First-principles data

We ran r²SCAN on a neutral Ni interstitial (Ni_{i}) in As4Ca2NiPd3 (space group P-4m2) (supercell of 30 atoms) and found that its maximum host-atom displacement is 0.382 angstrom.
We ran r²SCAN on a neutral Ge interstitial (Ge_{i}) in Au4Ge3Sr2Zn (space group P-4m2) (supercell of 30 atoms) and found that its maximum host-atom displacement is 1.466 angstrom.
We ran r²SCAN on neutral interstitial N (N_{i}) in Mo4V5 (space group I4/mmm) (supercell of 27 atoms) and found that its maximum host-atom displacement is 0.321 angstrom.
We ran r²SCAN on a neutral Ge vacancy in Ti3Mo3Ge2Si (space group P31m) (27-atom cell) and found that its maximum host-atom displacement is 0.127 angstrom.
When a neutral Ge interstitial (Ge_{i}) in BaGa2Ge2 (space group Cmcm) (supercell of 30 atoms) is calculated with r²SCAN, the maximum host-atom displacement is 0.281 angstrom.
When a neutral Ba interstitial (Ba_{i}) in Ba6NNa16 (space group Im-3m) (supercell of 46 atoms) is calculated with r²SCAN (remark: doubtful: a label or description may not fit the structure that was computed), the maximum host-atom displacement is 3.746 angstrom.
We ran GGA-PBEsol on a neutral C interstitial (C_{i}) in CCs (space group P31m) (supercell of 36 atoms) and found that its maximum host-atom displacement is 1.481 angstrom.
We ran r²SCAN on a neutral Sc interstitial in Sc2Ni5Cu5 (space group Pmmm) (24-atom cell) and found that its maximum host-atom displacement is 0.634 angstrom.
When a neutral Ge interstitial in tetragonal GeS2 (space group I-42d) (30-atom cell) is calculated with GGA-PBEsol, the maximum host-atom displacement is 1.792 angstrom.
When neutral interstitial Kr (Kr_{i}) in AlBiF6 (space group R-3) (supercell of 32 atoms) is calculated with r²SCAN, the maximum host-atom displacement is 0.896 angstrom.
When a neutral Ag interstitial (Ag_{i}) in AgF6PdRb2 (space group I4/mmm) (supercell of 30 atoms) is calculated with GGA-PBEsol, the maximum host-atom displacement is 1.340 angstrom.
We ran r²SCAN on neutral interstitial O (O_{i}) in Ni5Pt3 (space group Cmmm) (supercell of 32 atoms) and found that its maximum host-atom displacement is 0.397 angstrom.